{"formula": "hexagonal Ge3Si", "sg": "P-6m2", "case": "uniaxially strained by +1.5% along [0001]", "xc": "PBEsol", "remark": "without LO-TO splitting", "ω_max(Γ) [cm⁻¹]": 390}